Calculated properties

crystal & space group & case & lab value & theory & remark & result \\
\hline
Ca2TiRuO6 & P4/mmm & - & - & PBEsol & - & formation energy -2.53 eV per atom \\
intermetallic LaPd₂In & P6₃/mmc, No. 194 & (101̄0) facet, 4.0 Å thin film & - & PBEsol & - & surface energy 1.40 J/m² \\
ordered Ta₀.₂₅Nb₀.₇₅ & Fm3̄m, No. 225 & (110) facet, 4.7 Å thin film & - & PBEsol & - & density of states within about 0.2 eV of the Fermi level 1.369 states/eV per atom \\
L10 FeNi & - & (110) facet, 8.7 Å thin film & - & LDA & doubtful: it includes the strain energy of another functional's geometry & surface energy 3.03 J/m² \\
ordered WS₁.₅Se₀.₅ & P3m1, No. 156 & substitutional vanadium impurity at the W site (site 2 of 4), 25% V doping & - & PBEsol & doubtful: the moment doesn't fit the electron count, so bands are partly filled on this k-mesh & net spin moment of the cell 0.819 μB; largest spin moment on one atom 0.665 μB \\
SnGe₄S₇Se₃ & - & atomically thin sheet & - & PBEsol & doubtful & ionization energy 5.89 eV \\
D03 triiron silicide & - & - & ordered moment 2.15 μB (Cu2MnAl type, for Fe, Fe II site) & PBE & - & density of states within about 0.2 eV of the Fermi level 0.802 states/eV per atom; mean Fermi velocity 2.308 10⁵ m/s; spin polarisation near the Fermi level 3.31 %; largest spin moment on one atom 2.498 μB \\
B20 chromium monosilicide & - & neutral Cr monovacancy, Cr-rich case, periodic cell with 32 atoms & - & LDA & doubtful: it includes the strain energy of another functional's geometry & formation energy 1.89 eV \\
magnesium cadmium aluminum oxide MgCdAl₄O₈ & F4̄3m, No. 216 & neutral interstitial Li atom, relative to the pure elements, supercell of 28 atoms & - & r2SCAN+D4 & doubtful: it includes the strain energy of another functional's geometry & formation energy 2.87 eV \\
GeSi₂N₄ & I4̄2d, No. 122 & substitutional B impurity at the Ge site, 1 out of 4 & - & PBE & - & substitution energy 0.28 eV \\
YAlO3 & Pnma & neutral Al vacancy, 40-atom cell & - & HSE06+D3(BJ)-ATM & - & calculated widest gap near the Fermi level 5.893 eV; calculated gap between filled and empty levels 0.331 eV; net spin moment of the cell 3 μB; largest spin moment on one atom 0.557 μB \\
LiGaGe & P63mc & (11-20) surface, 4.2 Å film & - & LDA & - & electron affinity 3.46 eV \\